InGaZnO4 (P2/m), Se on O's site, Ga and Zn ordered in rows, charge +3, spin 1/2, on the O site with 1 Ga and 3 In at a mean 2.15 Å, about C1 symmetry, nucleus: In with 6 O at 2.15 to 2.27 Å, 3.2 Å from the atom with the most spin / r2SCAN on HSE06 geometries (remark: this charge is never the stable one) / quadrupolar coupling constant CQ of ¹¹⁵In 187 MHz / Voronoi spin population of the atom -0.003 electrons
bixbyite In2O3 (Ia-3, cubic), Mg-for-In substitution, charge 0, spin 1/2, on the In site with 6 O at a mean 2.19 Å, about C2 symmetry, nucleus: In with 6 O at 2.12 to 2.24 Å, 4.45 Å from the atom with the most spin, mean of 2 alike / r2SCAN on HSE06 geometries (remark: a lower, rearranged state exists) / quadrupolar coupling constant CQ of ¹¹⁵In 135 MHz / Voronoi spin population of the atom 0.000 electrons